* K₂Hg₃Sn₂S₈ (space group Aea2): revPBE calculated energy gap 1.65 eV [experiment: band gap = 2.4 eV (α, orthorhombic)]
* B1 RbF: PBEsol, Reuss's bound at 300 K, on the crystal relaxed again in that bulk modulus 25 GPa [experiment: bulk modulus = 26.65 GPa (rock salt, 295 K, isothermal, from single-crystal constants, ultrasonic pulse)]
* chalcopyrite MnGeAs₂: MS2 m_spin(Mn) 3.97 μ_B
* CsGeB3O7 (space group Pna21), on the r2SCAN structure: mBJ calculated energy gap 7.23 eV [experiment: band gap = 5.76 eV]
* double perovskite Ca₂AlTaO₆: revPBE ΔHf -2.89 eV atom⁻¹
* B1 SrO: revTPSS bulk modulus 89 GPa [experiment: bulk modulus = 86.16 GPa (rock salt, single crystal, 298 K, isothermal, ultrasonic pulse)]
* zinc-blende GaSb: r2SCAN+D3 average volume per atom 28.4 Å^3/atom
* MnPS₃ (space group C2/m), structure relaxed with r2SCAN+rVV10: G₀W₀@r2SCAN+U calculated minimum direct band gap 3.68 eV [experiment: band gap = 3.0 eV (monoclinic)]